Formula  Space group  Case  Method  Remark  Anisotropic ¹⁹³Ir hyperfine constant b (A∥ = a + 2b) [MHz]
alpha-alumina  R-3c  Ir_i defect, charge 0, spin 1/2, about C1 symmetry, nucleus: Ir with 5 O at 2.01 to 2.48 Å and 1 Al at 2.18 Å, part of the defect and with the most spin  r2SCAN on HSE06 geometries  transition-metal guests' couplings missed their lab check; this charge is never the stable one; the orbital term is left out, and may be large; the isotropic part lacks core polarization; in a test radical the isotropic part was over 25% off the all-electron value  -22.5